First-principles data

ωB97M-V/SMD//B3LYP-D4 predicts that the third transition state in the aqueous cleavage of the Ge-Ge bond of Ge(OH)2F-GeH3 (a cluster model of germanium) by OH⁻ (3 further explicit waters, etchant at 1 mol/L, associative path; at this point: Ge-O forms) has an intrinsic atomic orbital (IAO) charge on the Ge center of 1.81 e, an IAO charge q(Ge) of the leaving atom of -0.38 e and a Ge-O Wiberg bond order (forming bond) of 0.07.